Simulation summary

r2SCAN gives CmAu2Ge2 (P21/m) a ΔHf of -0.47 eV/atom.

r2SCAN predicts that HfZrOs4 (P-3m1) has a calculated band gap of 0.00 eV.

r2SCAN predicts that Li4(N3)Cl3 (C2/m) has a ρ_calc of 2.00 g/cc and an E_coh of 3.75 eV/atom.

r2SCAN gives ScVFeSi2 (C2/m) an atomic volume of 14.7 A^3/atom.

r2SCAN+rVV10 gives Cs2TcI6 (Fm-3m) a ΔHf of -1.00 eV/atom.

r2SCAN gives RhVO4 (Cmmm) a net magnetic moment μ of 0.03 μB/atom.

r2SCAN+rVV10 predicts that LaHSe (P-6m2) has a ΔHf of -1.76 eV/atom.

r2SCAN predicts that VMnB2 (C2/c) has a ρ_calc of 6.08 g/cc, an E_compound − E_competing phases of 66 meV atom⁻¹, an E_coh of 5.70 eV/atom and a Fermi-level density of states of 0.43 per eV per atom.

r2SCAN gives Gd2Au2In (P4/mbm) a G-modulus of 34 GPa and an elastic modulus (E) of 90 GPa.

r2SCAN gives ThIr2Si2 (I4/mmm) a net magnetic moment μ of 0.00 μB/atom.

time-dependent LDA gives HgIn6Bi2 (R-3m) a main EELS peak energy (TDDFT) of 11.4 eV.

PBEsol gives NaVW2O8 (P2) a ρ_calc of 7.04 g/cc and a Fermi-level density of states of 0.37 per eV per atom.

r2SCAN+rVV10 predicts that NpO2(CO3) (Imm2) has a ΔHf of -2.35 eV/atom.

r2SCAN+rVV10 predicts that LiTaOF4 (P4/n) has an atomic volume of 12.6 A^3/atom.

HSE06 predicts that CaHgSn (P63mc) has a calculated band gap of 0.00 eV.

DD-RSH-CAM with spin-orbit coupling gives Cs4TlBr5 (R-3m) an offset of the lowest direct gap above the band gap calculated with DD-RSH-CAM of 0.08 eV.

r2SCAN gives MgBeAlB13 (C2/m) an atomic volume of 8.0 A^3/atom.

HSE06 predicts that RbBaTaO4 (P21/m) has an atomic volume of 26.3 A^3/atom.

r2SCAN gives NaScP2Se6 (P-31c) a calculated band gap of 2.44 eV.

HSE06 predicts that LiB (Fd-3m) has a calculated band gap of 2.01 eV.

r2SCAN gives Hf2Zr (Pmmm) a ρ_calc of 11.10 g/cc, an E_compound − E_competing phases of 18 meV atom⁻¹, an E_coh of 6.14 eV/atom and a Fermi-level density of states of 0.65 per eV per atom.

r2SCAN+rVV10 gives O3-NaCrO2 (R-3m) a bulk modulus of 141 GPa.

HSE06 gives BaAu2Se2 (C2/c) a calculated minimum direct energy gap of 2.35 eV.

r2SCAN+rVV10 predicts that AgCuSe (C2/m) has a ρ_calc of 7.54 g/cc, an E_compound − E_competing phases of 69 meV atom⁻¹, an E_coh of 3.41 eV/atom and a Fermi-level density of states of 0.09 per eV per atom. Experiment gives AgCuSe (eucairite) a density of 7.7 g/cm³.

PBE gives KCoO2 (I-42d) a ρ_calc of 3.57 g/cc, an E_compound − E_competing phases of 26 meV atom⁻¹, an E_coh of 4.26 eV/atom and a Fermi-level density of states of 0.42 per eV per atom. As measured, KCoO2 (tetragonal, P4/nmm) has a density of 3.65 g/cm³ (powder, directly measured, not X-ray density).

r2SCAN+U gives KCo2F6 (F-43m) a site magnetic moment (max.) of 3.11 μ_B, a net magnetization of 0.09 T and a ferromagnetic stabilization energy relative to the lowest competing magnetic order of -111 meV per magnetic atom.

r2SCAN+rVV10 gives TlSe-type TlInS2 (I4/mcm) an O2 uptake by weight in the first reaction step of 33.4 %.

r2SCAN+rVV10 predicts that Co3Ni2Cu (P-3m1) (remark: the magnetic order is undecided) has a site magnetic moment (max.) of 1.97 μ_B, a net magnetization of 1.23 T, a Fermi-level spin polarization magnitude of 66 % and a ferromagnetic stabilization energy relative to the lowest competing magnetic order of 1 meV per magnetic atom.

r2SCAN+rVV10 gives TlScO2 (R-3m) (no spin) a ρ_calc of 8.11 g/cc and an E_coh of 5.68 eV/atom.

r2SCAN predicts that Cu3Pd2O5 (P42/m) has a ρ_calc of 7.04 g/cc, an E_compound − E_competing phases of 9 meV atom⁻¹ and an E_coh of 4.12 eV/atom.

r2SCAN gives TiMnRuSb (F-43m) a ρ_calc of 9.33 g/cc, an E_compound − E_competing phases of 204 meV atom⁻¹ and an E_coh of 4.52 eV/atom.

PBE predicts that BaZnSbF (P4/nmm) has a calculated band gap of 0.00 eV.